DFT results

Crystal & Case & Theory & Remark & C 1s binding energy shift relative to C bonded to 3 H and O in gas-phase Hf(OMe)4 [eV] \\
\hline
amorphous SiO$_{2}$ with 4.1 F atoms/nm² & C atom (in C4H12HfO4; bonded to 3 H and O; C-O 1.40 Å; one of 3 alike) of reacted Hf(OMe)4 (split into C3H9HfO3 (on O) and CH3O (on Si)), coverage = 0.69/nm2 & HSE06 ΔSCF on r2SCAN+rVV10 geometries & not checked against measurements; one small patch, and a learned potential made the glass; the surface is metastable, as it has a lower form; other products may be lower & -0.06 \\